Computed values

Q: What does HSE06 hybrid DFT give for NaLiYScSeS3 [R3m]?
A: The calculated least direct gap is 2.70 eV.

Task: estimate the r2SCAN+rVV10 result for monoclinic BaLaThCu3Bi3Sb [Cc].
Answer: density 9.42 g/cm³ and cohesive energy 4.26 eV/atom

Q: What does r2SCAN+rVV10 give for Th3Pd5-type Er3Si5?
A: The shear modulus is 74 GPa and the Young's modulus is 175 GPa.

Task: estimate the r2SCAN, from the optical spectrum result for tetragonal BaSrF [P4/nmm].
Answer: plasma energy of the free electrons 2.15 eV

Task: estimate the r2SCAN meta-GGA result for trirutile magnesium tantalate.
Answer: formation energy -3.1 eV per atom

Task: estimate the r2SCAN+rVV10 result for monoclinic Sc6O4Se5 [C2/m].
Answer: density 4.65 g/cm³, energy above competing phases 43 meV/atom and cohesive energy 6.14 eV/atom

Q: What does ensemble Monte Carlo (on r2SCAN's valleys corrected by HSE06) give for orthorhombic CaAl2Se4 [Cccm] (bands: hse06, direction: fastest, kelvin: 300, field: 100, length: 50)?
A: The maximum drift velocity of electrons is 0.83 10⁷ cm/s, the field at which electrons reach 90% of their maximum velocity is 120 kV/cm, the fall of the electrons' velocity between the field of its maximum and twice that field is 15 %, the drift velocity of electrons at 100 kV/cm is 0.69 10⁷ cm/s, the mean energy of electrons at 100 kV/cm is 0.067 eV and the mean velocity of electrons over their first 50 nm at 100 kV/cm is 0.68 10⁷ cm/s.

Q: What does r2SCAN+U give for rhombohedral FeSc(BO3)2 [R-3]?
A: The bulk modulus is 186 GPa.